{"compound": "the gas-phase dissociative electron attachment e⁻ + BCl2(dmae) → BCl2⁻ + dmae", "system": "dmae: 2-dimethylaminoethoxo", "method": "CCSD(T)//ωB97X-D3(BJ)", "remark": "not checked against measurements", "thermodynamic energy threshold E_thr at 0 K [eV]": 5.08}
{"compound": "gas-phase dissociative ionization e⁻ + AsMe2(NHtBu) → AsMe2⁺ + NHtBu + 2 e⁻", "method": "B2GP-PLYP-D3(BJ)//ωB97X-D3(BJ)", "remark": "not checked against measurements", "thermodynamic energy threshold E_thr at 0 K [eV]": 10.55}
{"compound": "the gas-phase dissociative electron attachment e⁻ + SiCpCl3 → SiCpCl2 + Cl⁻", "method": "CCSD(T)//ωB97X-D3(BJ)", "remark": "not checked against measurements", "thermodynamic energy threshold E_thr at 0 K [eV]": 1.25}
{"compound": "gas-phase DEA of TeH(hmds) with loss of a neutral bis(trimethylsilyl)aminyl radical to give TeH⁻", "system": "hmds: bis(trimethylsilyl)amido", "method": "B2GP-PLYP-D3(BJ)//ωB97X-D3(BJ)", "remark": "not checked against measurements", "thermodynamic energy threshold E_thr at 0 K [eV]": 0.47}